- tetragonal Pt₂ScYMg (space group I-4m2, no. 119): PET-OMat-S (machine-learned potential) volume per atom 21.0 Å3/atom
- CaRh3Ga2 (space group P6/mmm): DFT (PBEsol) volume per atom 16.8 Å3/atom